Computed values

We ran DFT (r2SCAN) on O3SrTi in Pm-3m, #221 (cubic perovskite structure, in tension along [100], other stresses relaxed) (remark: in r2SCAN the structure is unstable, or nearly so, even before it's strained) and found that its length of the most stretched Ti–O bond at 0% tensile strain is 1.953 Å, its length of the most stretched Ti–O bond at 1% tensile strain is 1.973 Å, its length of the most stretched Ti–O bond at 2.5% tensile strain is 2.002 Å, its length of the most stretched Ti–O bond at 5% tensile strain is 2.051 Å, its length of the most stretched Ti–O bond at 7.5% tensile strain is 2.100 Å and its length of the most stretched Ti–O bond at 10% tensile strain is 2.149 Å.
When BaO3Ti in P4mm, #99 (tetragonal perovskite structure, in shear on (001) along [010], other stresses relaxed) is calculated with DFT (r2SCAN) (remark: in r2SCAN the structure is unstable, or nearly so, even before it's strained), the length of the most stretched Ti–O bond at 0% shear strain is 1.993 Å, the length of the most stretched Ti–O bond at 1.4% shear strain is 2.217 Å, the length of the most stretched Ti–O bond at 1.92% shear strain is 2.219 Å, the length of the most stretched Ti–O bond at 2.4% shear strain is 2.220 Å, the length of the most stretched Ti–O bond at 3.5% shear strain is 2.224 Å and the length of the most stretched Ti–O bond at 7% shear strain is 2.222 Å.